Computed values

When gaseous TaCl5(NH3) (name: amminepentachlorotantalum) is calculated with ωB97X-D3(BJ), the largest Cl–Ta–N bond angle is 179 °. When gaseous TaCl4(NEt2)⁻ (doublet, anion of: tetrachloro(diethylamido)tantalum) is calculated with ωB97X-D3(BJ), the largest Cl–Ta–N bond angle is 110 °. We ran ωB97X-D3(BJ) on gaseous TaCl4(NC4H8)⁻ (doublet, anion of: tetrachloro(pyrrolidino)tantalum) and found that its largest Cl–Ta–N bond angle is 110 °. When gaseous Ta(NtBu)Cl3⁺ (doublet, cation of: (tert-butylimido)trichlorotantalum) is calculated with ωB97X-D3(BJ), the largest Cl–Ta–N bond angle is 108 °. We ran ωB97X-D3(BJ) on gaseous TaCl4(NH2) (name: amidotetrachlorotantalum) and found that its largest Cl–Ta–N bond angle is 120 °. We ran ωB97X-D3(BJ) on gaseous TaCl5(NHMe2) (name: pentachloro(dimethylamine)tantalum) and found that its largest Cl–Ta–N bond angle is 174 °.